Computed values

xenotime-type scandium arsenate was studied in r2SCAN+rVV10, where its theoretical density equals 4.45 g/cm3, its signed distance to the hull of all other phases (positive above) equals -113 meV per atom and its cohesive energy Ec equals 5.64 eV per atom.
Within r2SCAN+rVV10, hexagonal SnAuLa (space group P6_3mc, hexagonal) is found to have a theoretical density of 9.71 g/cm3, a signed distance to the hull of all other phases (positive above) of -78 meV per atom, a cohesive energy Ec of 4.80 eV per atom and a DOS at EF of 0.09 per eV per atom.
Within r2SCAN+rVV10, CsC3N3Se3 (space group C2/c) is found to have a theoretical density of 3.29 g/cm3, a signed distance to the hull of all other phases (positive above) of 399 meV per atom and a cohesive energy Ec of 4.52 eV per atom.
monoclinic V3ScNaO5 (space group Pm, monoclinic) was studied in r2SCAN+U, where its theoretical density equals 4.64 g/cm3.
Within r2SCAN, triclinic CrRbI3 (space group P-1, triclinic) is found to have a theoretical density of 4.05 g/cm3, a signed distance to the hull of all other phases (positive above) of 25 meV per atom and a cohesive energy Ec of 2.64 eV per atom.
Within PBE, BaMnF4 (space group Cmc21) is found to have a theoretical density of 4.49 g/cm3, a signed distance to the hull of all other phases (positive above) of 0 meV per atom and a cohesive energy Ec of 4.85 eV per atom. Measurements on it find a density of 4.59 g/cm³.
Rb2ZrF6 (space group P-3m1) was studied in r2SCAN, where its theoretical density equals 4.03 g/cm3, its signed distance to the hull of all other phases (positive above) equals -12 meV per atom and its cohesive energy Ec equals 5.06 eV per atom.
IrGe3BAs4 (space group P1) was studied in r2SCAN, where its theoretical density equals 7.23 g/cm3, its signed distance to the hull of all other phases (positive above) equals 55 meV per atom and its cohesive energy Ec equals 4.25 eV per atom.
tetragonal copper nickel tin sulfide (space group I-4, tetragonal) was studied in PBE, where its theoretical density equals 4.62 g/cm3, its signed distance to the hull of all other phases (positive above) equals 39 meV per atom, its cohesive energy Ec equals 3.72 eV per atom and its DOS at EF equals 0.71 per eV per atom.
hexagonal Li6AsI3 (space group P6_3mc, hexagonal) was studied in r2SCAN+D4, where its theoretical density equals 3.19 g/cm3.
Within r2SCAN, Th2Pd2Sn (space group Cmmm) is found to have a theoretical density of 10.91 g/cm3, a cohesive energy Ec of 5.52 eV per atom and a DOS at EF of 0.701 per eV per atom.
cubic CrAgRb2F6 (space group Fm-3m, cubic) was studied in r2SCAN+U, where its theoretical density equals 4.62 g/cm3 and its signed distance to the hull of all other phases (positive above) equals -35 meV per atom.
WC-type vanadium nitride was studied in r2SCAN, where its theoretical density equals 6.36 g/cm3, its signed distance to the hull of all other phases (positive above) equals -188 meV per atom, its cohesive energy Ec equals 6.09 eV per atom and its DOS at EF equals 0.10 per eV per atom. When VN (NaCl type, Fm-3m) is measured, the cohesive energy is 6.395 eV per atom. When VN (phase not stated) is measured, the density is 6.13 g/cm³ (cubic).
monoclinic V2KSiO6 (space group Cc, monoclinic) was studied in r2SCAN+U, where its theoretical density equals 3.58 g/cm3.
Within r2SCAN+rVV10, trigonal Bi2Ge2Se5 (space group P-3m1, trigonal) is found to have a theoretical density of 6.83 g/cm3, a signed distance to the hull of all other phases (positive above) of 41 meV per atom and a cohesive energy Ec of 3.28 eV per atom.
LaAuAl (space group P-6m2) was studied in r2SCAN, where its theoretical density equals 8.33 g/cm3, its cohesive energy Ec equals 4.44 eV per atom and its DOS at EF equals 0.547 per eV per atom.
Within r2SCAN, monoclinic YbAs2O4Cl (space group P2_1/c, monoclinic) is found to have a theoretical density of 6.01 g/cm3, a signed distance to the hull of all other phases (positive above) of -8 meV per atom, a cohesive energy Ec of 4.51 eV per atom and a DOS at EF of 0.24 per eV per atom.
Within r2SCAN+rVV10, rhombohedral CdBa2O2S (space group R3m, rhombohedral) is found to have a theoretical density of 5.47 g/cm3, a signed distance to the hull of all other phases (positive above) of 48 meV per atom and a cohesive energy Ec of 4.61 eV per atom.
Within r2SCAN+rVV10, orthorhombic BiKRbAs (space group P2_12_12_1, orthorhombic) is found to have a theoretical density of 4.57 g/cm3, a signed distance to the hull of all other phases (positive above) of 17 meV per atom and a cohesive energy Ec of 2.36 eV per atom.
Within r2SCAN+rVV10, orthorhombic TiHgTl2Se4 (space group Fddd, orthorhombic) is found to have a theoretical density of 6.93 g/cm3, a signed distance to the hull of all other phases (positive above) of 54 meV per atom and a cohesive energy Ec of 3.33 eV per atom.
Within r2SCAN+rVV10, monoclinic ReCs2Cl2F4 (space group C2/m, monoclinic) is found to have a theoretical density of 4.94 g/cm3, a signed distance to the hull of all other phases (positive above) of 49 meV per atom and a cohesive energy Ec of 4.16 eV per atom.
Within r2SCAN, tetragonal Ga3Be4Mn9 (space group P4/mmm, tetragonal) is found to have a theoretical density of 6.42 g/cm3, a cohesive energy Ec of 3.41 eV per atom and a DOS at EF of 0.59 per eV per atom.
Zr3V3Si2B (space group P-62m) was studied in r2SCAN, where its theoretical density equals 5.80 g/cm3, its signed distance to the hull of all other phases (positive above) equals 104 meV per atom, its cohesive energy Ec equals 5.84 eV per atom and its DOS at EF equals 0.49 per eV per atom.
wolframite indium tantalate was studied in r2SCAN+rVV10, where its theoretical density equals 8.30 g/cm3, its signed distance to the hull of all other phases (positive above) equals -62 meV per atom and its cohesive energy Ec equals 6.41 eV per atom.
elpasolite cesium sodium yttrium chloride was studied in PBE, where its theoretical density equals 3.02 g/cm3, its signed distance to the hull of all other phases (positive above) equals -19 meV per atom and its cohesive energy Ec equals 3.72 eV per atom.
TaNbN2 (space group I-4) was studied in r2SCAN, where its theoretical density equals 11.73 g/cm3, its signed distance to the hull of all other phases (positive above) equals 235 meV per atom, its cohesive energy Ec equals 7.10 eV per atom and its DOS at EF equals 0.37 per eV per atom.
Within PBE, CaCu5-type Co5Gd is found to have a theoretical density of 8.99 g/cm3, a signed distance to the hull of all other phases (positive above) of 17 meV per atom, a cohesive energy Ec of 4.90 eV per atom and a DOS at EF of 1.55 per eV per atom. Experiment gives it a density of 8.8 g/cm³ (CaCu5 type).
orthorhombic BiKO2 (space group Fdd2, orthorhombic) was studied in r2SCAN+rVV10, where its theoretical density equals 6.39 g/cm3, its signed distance to the hull of all other phases (positive above) equals 40 meV per atom and its cohesive energy Ec equals 3.77 eV per atom.
Within r2SCAN+U, cubic MoWBaKO6 (space group F-43m, cubic) is found to have a theoretical density of 6.94 g/cm3 and a signed distance to the hull of all other phases (positive above) of -40 meV per atom.
Within r2SCAN, monoclinic Ir3Os6Ta (space group P2_1/m, monoclinic) is found to have a theoretical density of 21.99 g/cm3, a signed distance to the hull of all other phases (positive above) of 51 meV per atom, a cohesive energy Ec of 8.05 eV per atom and a DOS at EF of 0.52 per eV per atom.
tetragonal ZrMgCu2Se4 (space group I-42m, tetragonal) was studied in PBE, where its theoretical density equals 4.72 g/cm3 and its cohesive energy Ec equals 3.92 eV per atom.
BaB2O3F2 (space group Pnc2) was studied in r2SCAN, where its theoretical density equals 4.73 g/cm3, its signed distance to the hull of all other phases (positive above) equals 44 meV per atom and its cohesive energy Ec equals 6.25 eV per atom.